Computed values

According to r²SCAN, substitutional P on the Se site (PSe) (4-fold site) in Chevrel-phase LaMo₆Se₈ (on 1 of 16 sublattice sites) has an a-axis lattice constant of 9.555 Å, a length of lattice vector c of 12.06 Å, an avg. dopant–NN distance (4 neighbors) of 2.528 Å and a change in cell volume per atom of -0.891 %.

At the GGA-PBEsol level, a (100)-oriented Pt₂GeSi₂ surface in P2₁/m, No. 11 (d_slab = 11.9 Å) shows a work function of 4.67 eV.

According to GGA-PBEsol, neutral Li at an interstitial site (Liᵢ) in HC₂N₃ in Cmc2₁, No. 36 (periodic cell with 72 atoms) has a largest host-atom relaxation distance of 0.811 Å.

At the HSE level, a (010)-oriented Mn₂Rh₃Ge surface in Cmmm, No. 65 (d_slab = 19.2 Å) shows a near-Fermi-level density of states (DOS, window half-width ≈ 0.2 eV) of 0.244 states/eV per atom, a spin polarization around the Fermi energy of 5.74 % and a largest local spin magnetic moment μ_spin of 4.396 μ_B.

At the r²SCAN level, the (11-20) surface of BaAgZn2 in R3m (6.7 Å film) shows a work function of 2.34 eV.

At the PET-OMat-S+D3(BJ) (machine-learned potential) level, AuAlS2 in Ibam shows a VRH shear modulus G of 16.91 GPa, an isotropic Young's modulus in the Voigt–Reuss–Hill (VRH) scheme of 43.14 GPa and a Poisson's ratio (Hill) of 0.275.

According to r²SCAN, substitutional Mg on the Ga site (MgGa) (next to 1 P and 3 Sb) in InGa₃P₃Sb in P3m1, No. 156 (on 1 of 12 sublattice sites) has an a-axis lattice constant of 4.023 Å, a length of lattice vector c of 13.56 Å, an avg. dopant–NN distance (4 neighbors) of 2.617 Å and a change in cell volume per atom of 0.245 %.

At the SOGGA level, the (110) surface plane of Mn (manganese metal) in Pm3̄n, No. 223 (d_slab = 8.5 Å) (remark: doubtful: it includes the strain energy of another functional's geometry) shows a specific surface energy of 3.78 J/m2.

According to r²SCAN, a neutral Hg-site vacancy (VHg) (site 1 of 4) in CdHg₂Te₃ in P3m1, No. 156 (periodic cell with 36 atoms) has an average nearest-neighbor outward relaxation at the defect site of -0.230 Å and a largest host-atom relaxation distance of 0.313 Å.

According to HSE, substitutional Sb on the Si site (SbSi) (site 3 of 10) in Si₅C in Cm, No. 8 (on 1 of 30 sublattice sites) has a near-Fermi-level density of states (DOS, window half-width ≈ 0.4 eV) of 0.093 states/eV per atom.

At the HSE06+D3(BJ) level, Hg₇BiO₈ in Cm, No. 8 (two solute atoms far from each other) (remark: doubtful: it includes the strain energy of another functional's geometry) shows a pairwise interaction energy ΔE_int (positive = repulsive) of -1.913 eV.

According to GGA-PBEsol, the (010) surface of La2PdGe2 in C2/m (6.6 Å film) has a work function of 3.37 eV.